Compound; Symmetry; Case; Functional; Nb–O interatomic distance (3 closest O neighbours) [Å]; Stretching force constant between niobium and each of its 3 nearest oxygen atoms [eV/Å²]; Distance between Nb and its 4th closest O neighbour [Å]; Spring constant along the line from niobium to the 4th closest oxygen atom [eV/Å²]; Distance between Nb and its 5th closest O neighbour [Å]; Spring constant along the line from niobium to the 5th closest oxygen atom [eV/Å²]
ZnInGaO4; R3m; Nb on Zn's site, ordered model, charge +3; r²SCAN; 1.87; 21.5; 1.88; 18.9; 2.36; -0.2